{"compound": "rhombohedral KSmO₂(10-14) surface", "space_group": "#166", "method": "r²SCAN", "remark": "4f levels left out", "ionization energy [eV]": 3.95}
{"compound": "chalcopyrite lithium indium telluride(110) surface", "method": "r²SCAN", "ionization energy [eV]": 5.84}
{"compound": "pseudobrookite ferric titanate(011) surface", "method": "r²SCAN+U", "ionization energy [eV]": 6.32}
{"compound": "monoclinic Y₂O₂(O₂)", "space_group": "#12", "system": "(11-1) surface plane", "method": "r²SCAN", "ionization energy [eV]": 5.34}
{"compound": "AgGaTeSe", "space_group": "Cc", "system": "(010) surface", "method": "r²SCAN", "ionization energy [eV]": 5.60}
{"compound": "monoclinic HgCd₂Te₃(010) surface", "space_group": "#9", "method": "r²SCAN+rVV10", "ionization energy [eV]": 5.41}
{"compound": "ScAlCO", "space_group": "P63mc", "system": "(10-10) surface", "method": "r²SCAN", "ionization energy [eV]": 4.15}
{"compound": "Li2O", "space_group": "Fm-3m", "system": "(111) surface", "method": "r²SCAN", "ionization energy [eV]": 4.10}
{"compound": "tetragonal Sr₂SbCl(001) surface", "space_group": "#141", "method": "r²SCAN", "ionization energy [eV]": 4.06}
{"compound": "tetragonal AgZnInSe₃(110) surface", "space_group": "#122", "method": "r²SCAN+rVV10", "ionization energy [eV]": 5.79}
{"compound": "rhombohedral Pr₆IrO₁₂(0001) surface", "space_group": "#148", "method": "r²SCAN", "remark": "4f levels left out", "ionization energy [eV]": 5.29}
{"compound": "Ba2Zr7O16", "space_group": "R-3", "system": "(11-23) surface", "method": "r²SCAN", "ionization energy [eV]": 6.24}
{"compound": "Bi4Ta2O11", "space_group": "P-1", "system": "(101) surface", "method": "r²SCAN", "ionization energy [eV]": 5.89}
{"compound": "monoclinic GaSiO₃(11-1) surface", "space_group": "#15", "method": "r²SCAN", "ionization energy [eV]": 7.43}
{"compound": "tetragonal Al₂TeS₂(110) surface", "space_group": "#109", "method": "r²SCAN", "ionization energy [eV]": 5.63}
{"compound": "monoclinic Sr₂AuTaO₆(12-1) surface", "space_group": "#11", "method": "r²SCAN", "ionization energy [eV]": 6.28}